Simulation summary

[rVV10] ZrSn2S5Se in No. 156: hole mass (harmonic mean over directions) = 0.638 m_e, shear modulus (Hill average) = 20.62 GPa, Young's modulus (Hill average) = 52.09 GPa, elastic constant C11 = 116.9 GPa, elastic constant C12 = 30.50 GPa
[vdW-DF2] lead cadmium selenide (PbCdSe2) in No. 160: volume = 37 Å³ per atom
[DFT (PBEsol)] Mg4SSe2Te in P-4m2, +0.8% uniaxial strain along [110]: lowest optical phonon at the zone centre (negative if imaginary) = 47.58 cm⁻¹, mean electronic relative permittivity = 4.924, long-wavelength refractive index (mean over directions) = 2.219
[PET-OMAD-S+D3(BJ) (machine-learned potential)] RuIn3 intermetallic in No. 136: volume = 21 Å³ per atom
[r2SCAN meta-GGA] Mg5InGa in P4/mmm: resistivity from phonons at 300 K (in the basal plane) = 8.851 μΩ cm, resistivity from phonons at 300 K (along c) = 8.101 μΩ cm, electron-phonon coupling constant λ = 0.324, electrons' mean free path at 300 K = 16.60 nm
[PET-OMAD-S+D3(BJ) (machine-learned potential)] SrCaNI in No. 166: lowest optical phonon at the zone centre (negative if imaginary) = 55.08 cm⁻¹
[Stillinger-Weber (force field)] wurtzite cadmium selenide, +2% biaxial strain in (10-10), no Poisson relaxation (remark: without LO-TO splitting): top optical phonon = 251 cm⁻¹
[r2SCAN+D3(BJ)] BiSbAs2 in No. 160, +1% axial strain in the [1-100] direction: computed band gap = 0.0 eV
[DSH] scheelite zirconium germanate, +1.5% biaxial strain in (001), no Poisson relaxation: computed smallest direct gap = 6.910 eV
[PBEsol+DMFT] titanium ditelluride (TiTe2) in No. 194: largest lasting moment of a d shell in the paramagnet = 0.165 μB, largest instantaneous moment of a d shell = 1.544 μB, mass enhancement of the quasiparticles = 1.150
[DFT (PBEsol)] CoAl2 intermetallic in No. 225: volume = 15 Å³ per atom
[DFT-LDA] ScCuPb in F-43m: lowest optical phonon at the zone centre (negative if imaginary) = 173.3 cm⁻¹
[SevenNet-l3i5 (machine-learned potential)] CuAsS in No. 31: lowest optical phonon at the zone centre (negative if imaginary) = 68.46 cm⁻¹
[r2SCAN meta-GGA] ordered RhBiSe0.75S0.25 in No. 146, uniaxially strained by +1.6% along [11-20], zero transverse strain: energy relative to the unstrained cell = 3.153 meV/atom, uniaxial stress, positive in tension = 2.943 GPa
[HSE06 hybrid DFT] magnesium palladium aluminum germanide (Mg3PdAl3Ge2) in No. 189: density of states within about 0.2 eV of the Fermi level = 0.163 states/eV per atom
[DFT (PBEsol)] V4CrFe intermetallic in No. 123 (remark: without LO-TO splitting): top optical phonon = 341 cm⁻¹
[DFT (PBEsol)] HfSn2GeO8 in Cmm2: static permittivity = 16
[HSE06 hybrid DFT] InAlGa2P4 in Amm2, on the lattice of InAlGa2As4: computed band gap = 1.5 eV
[r2SCAN meta-GGA] MoPt2Au2 intermetallic in No. 164, +1% axial strain in the [1-100] direction (remark: without LO-TO splitting): top optical phonon = 233 cm⁻¹
[HISS] yttrium manganese ruthenium silicide (YMnRuSi2) in No. 119: computed band gap = 0.0 eV
[PET-OMat-S (machine-learned potential)] titanium vanadium silicide (Ti2VSi3) in No. 38, (100) biaxial strain, ε = +1.6% (remark: without LO-TO splitting): top optical phonon = 389 cm⁻¹
[DFT (PBEsol)] Hg3ZnSeTe3 in Cm: volume = 31 Å³ per atom
[DFT (PBEsol)] BaHgGa2Al in I-4m2, on the lattice of BaZnGa2Al: lowest optical phonon at the zone centre (negative if imaginary) = 58.12 cm⁻¹
[r2SCAN+rVV10] PbSnS2 in P63mc, on the lattice of CdSnS2: lowest optical phonon at the zone centre (negative if imaginary) = -49.92 cm⁻¹